First-principles data

formula, case, theory, remark, result
"amorphous SiO2 of ordinary density, built by bond switching", "one HCl molecule, at one cell's bottleneck, in a ring of 7 Si and 7 O atoms, centred 2.27 Å from the nearest atom of the undisturbed glass, closest contact H to O 1.92 Å", r²SCAN on r²SCAN+rVV10 geometries, "not checked against measurements; the glass is a bond-switching model; the top is approximate, as no saddle converged", "activation energy for permeation, from the gas phase to the top of the easiest path through the glass 1.29 eV; diffusion activation energy ED (maximum along the most favourable pathway through the glass, measured from the most stable site) 1.40 eV"
MgSiO₃ in non-crystalline form, "one H2O molecule, single-cell bottleneck, center-to-nearest-atom distance 1.51 Å in the pristine glass, closest approach 1.69 Å between H and O", PBE0-D3(BJ) on r²SCAN+rVV10 geometries, "not checked against measurements; a learned potential made the glass; for the intact gas, which may also react with the glass; the gas reacts beyond the saddle; one of the path's saddles is unconfirmed, so the barrier may be too low; a lower path may be missing; the top is approximate, as no saddle converged", "activation energy for permeation, from the gas phase to the top of the easiest path through the glass 1.56 eV; diffusion activation energy ED (maximum along the most favourable pathway through the glass, measured from the most stable site) 3.05 eV"
TiSi₂O₆ in non-crystalline form, "one Ne atom, at one cell's bottleneck, in a ring of 2 Ti, 4 Si and 6 O atoms, centred 1.91 Å from the nearest atom of the undisturbed glass, closest contact Ne to O 2.45 Å", r²SCAN on r²SCAN+rVV10 geometries, not checked against measurements; a learned potential made the glass, "activation energy for permeation, from the gas phase to the top of the easiest path through the glass 0.45 eV"
amorphous LaAlO3, "one Kr atom, at one cell's bottleneck, in a ring of 2 Al, 2 La and 4 O atoms, centred 2.11 Å from the nearest atom of the undisturbed glass, closest contact Kr to O 2.54 Å", r²SCAN on r²SCAN+rVV10 geometries, not checked against measurements; a learned potential made the glass; bonds of the glass change; a lower path may be missing, "activation energy for permeation, from the gas phase to the top of the easiest path through the glass 4.95 eV"
amorphous HfAl2O5, "one Ar atom, at one cell's bottleneck, in a ring of 4 Al, 1 Hf and 5 O atoms, centred 1.84 Å from the nearest atom of the undisturbed glass, closest contact Ar to O 2.38 Å", rev-vdW-DF2 on r²SCAN+rVV10 geometries, not checked against measurements; a learned potential made the glass, "activation energy for permeation, from the gas phase to the top of the easiest path through the glass 4.83 eV"
As₂Se₃ in non-crystalline form, "one CH4 molecule, single-cell bottleneck, center-to-nearest-atom distance 2.14 Å in the pristine glass, closest approach 2.55 Å between H and As", r²SCAN+rVV10, "not checked against measurements; a learned potential made the glass; one of the path's saddles is unconfirmed, so the barrier may be too low; a lower path may be missing", "activation energy for permeation, from the gas phase to the top of the easiest path through the glass 0.87 eV; diffusion activation energy ED (maximum along the most favourable pathway through the glass, measured from the most stable site) 1.13 eV; ZPVE contribution to the permeation energy barrier 0.08 eV"
GeS₂ in non-crystalline form, "one CO2 molecule, single-cell bottleneck, center-to-nearest-atom distance 2.52 Å in the pristine glass, closest approach 2.88 Å between O and S", rev-vdW-DF2 on r²SCAN+rVV10 geometries, not checked against measurements; a learned potential made the glass; the barrier is only a lower bound for its path, "activation energy for permeation, from the gas phase to the top of the easiest path through the glass 0.45 eV; diffusion activation energy ED (maximum along the most favourable pathway through the glass, measured from the most stable site) 0.77 eV"
"amorphous Si₄₄O₆₆ (SiOₓ, x = 1.5)", "one HF molecule, at one cell's bottleneck, in a ring of 7 Si and 5 O atoms, centred 2.16 Å from the nearest atom of the undisturbed glass, closest contact H to O 1.61 Å", r²SCAN+rVV10, not checked against measurements; the glass is a bond-switching model, "activation energy for permeation, from the gas phase to the top of the easiest path through the glass 0.00 eV; diffusion activation energy ED (maximum along the most favourable pathway through the glass, measured from the most stable site) 0.59 eV; ZPVE contribution to the permeation energy barrier 0.08 eV"
GeSe₂ in non-crystalline form, "one He atom, at one cell's bottleneck, in a ring of 10 Ge and 10 Se atoms, centred 2.5 Å from the nearest atom of the undisturbed glass, closest contact He to Se 2.70 Å", r²SCAN+rVV10, not checked against measurements; a learned potential made the glass, "activation energy for permeation, from the gas phase to the top of the easiest path through the glass 0.21 eV; diffusion activation energy ED (maximum along the most favourable pathway through the glass, measured from the most stable site) 0.22 eV; ZPVE contribution to the permeation energy barrier 0.03 eV"
Ta₂O₅ in non-crystalline form, "one triplet O2 molecule, at one cell's bottleneck, in a ring of 6 Ta and 6 O atoms, centred 1.8 Å from the nearest atom of the undisturbed glass, closest contact O to O 2.25 Å", PBE0-D3(BJ) on r²SCAN+rVV10 geometries, "not checked against measurements; a learned potential made the glass; bonds of the glass change; the search can miss sites where the gas takes an electron or reacts; the barrier is only a lower bound for its path; one of the path's saddles is unconfirmed, so the barrier may be too low; a lower path may be missing", "activation energy for permeation, from the gas phase to the top of the easiest path through the glass 3.58 eV; diffusion activation energy ED (maximum along the most favourable pathway through the glass, measured from the most stable site) 3.02 eV"
Al₃O₃N in non-crystalline form, "one Kr atom, at one cell's bottleneck, in a ring of 5 Al, 2 N and 3 O atoms, centred 1.84 Å from the nearest atom of the undisturbed glass, closest contact Kr to N 2.47 Å", r²SCAN on r²SCAN+rVV10 geometries, not checked against measurements; a learned potential made the glass; bonds of the glass change; a lower path may be missing, "activation energy for permeation, from the gas phase to the top of the easiest path through the glass 7.27 eV; diffusion activation energy ED (maximum along the most favourable pathway through the glass, measured from the most stable site) 3.58 eV"
amorphous SnO2, "one triplet O2 molecule, at one cell's bottleneck, in a ring of 5 Sn and 5 O atoms, centred 1.66 Å from the nearest atom of the undisturbed glass, closest contact O to O 2.20 Å", r²SCAN on r²SCAN+rVV10 geometries, "not checked against measurements; a learned potential made the glass; bonds of the glass change; the search can miss sites where the gas takes an electron or reacts; one of the path's saddles is unconfirmed, so the barrier may be too low", "activation energy for permeation, from the gas phase to the top of the easiest path through the glass 3.95 eV; diffusion activation energy ED (maximum along the most favourable pathway through the glass, measured from the most stable site) 3.79 eV"
Na₂Si₂O₅ in non-crystalline form, "one H2O molecule, at one cell's bottleneck, in a ring of 4 Na, 2 Si and 6 O atoms, centred 1.45 Å from the nearest atom of the undisturbed glass, closest contact H to O 1.53 Å", r²SCAN+rVV10, "not checked against measurements; a learned potential made the glass; bonds of the glass change; for the intact gas, which may also react with the glass; a lower path may be missing", "activation energy for permeation, from the gas phase to the top of the easiest path through the glass -0.33 eV; diffusion activation energy ED (maximum along the most favourable pathway through the glass, measured from the most stable site) 1.01 eV; ZPVE contribution to the permeation energy barrier 0.10 eV"
Sc₂O₃ in non-crystalline form, "one Ne atom, single-cell bottleneck, center-to-nearest-atom distance 2.14 Å in the pristine glass, closest approach 2.31 Å between Ne and Sc", rev-vdW-DF2 on r²SCAN+rVV10 geometries, not checked against measurements; a learned potential made the glass; bonds of the glass change; the gas only turns or shifts at the saddle, "activation energy for permeation, from the gas phase to the top of the easiest path through the glass 2.76 eV; diffusion activation energy ED (maximum along the most favourable pathway through the glass, measured from the most stable site) 1.48 eV"